Calculated properties

We ran r2SCAN+rVV10 on OsSb₂O₇ (space group #14) and found that its formation energy from the elements is -1.37 eV/atom.

We ran r2SCAN on InPd₈Ni₆ (space group #69) and found that its formation energy from the elements is -0.11 eV/atom.

When zirconium diphosphide (space group #62) is calculated with r2SCAN+rVV10, the formation energy from the elements is -1.11 eV/atom.

When SrZrB₂O₆ (space group #163) is calculated with r2SCAN, the formation energy from the elements is -3.17 eV/atom.

We ran r2SCAN+U on Cu2ZnO4 (space group I41/amd) and found that its formation energy from the elements is -0.88 eV/atom.

When Co₁₂Fe₃W₂Y₂ (space group #166) is calculated with r2SCAN, the formation energy from the elements is 0.01 eV/atom.

We ran r2SCAN on Pt2Au2ZrO5 (space group P21/m) and found that its formation energy from the elements is -1.34 eV/atom.

When Sr₂ON₂ (space group #141) is calculated with r2SCAN, the formation energy from the elements is -1.54 eV/atom.

When ScCu₅O₄ (space group #71) is calculated with r2SCAN, the formation energy from the elements is -1.24 eV/atom.

When Si₂CO₆ (space group #88) is calculated with r2SCAN+rVV10, the formation energy from the elements is -2.48 eV/atom.

We ran r2SCAN on PdCo₄S₅ (space group #131) and found that its formation energy from the elements is -0.50 eV/atom.

We ran r2SCAN on Zr5B3 (space group P-3m1) and found that its formation energy from the elements is -0.57 eV/atom.